DFT results

Cs₂AuBrF₈ (space group No. 71) by r2SCAN+rVV10 -> modulus of rigidity (G) 11 GPa, elastic modulus 30 GPa
NaLiTa₂O₆ (space group No. 146) by DFT-r2SCAN -> cell volume per atom 11 Å3/atom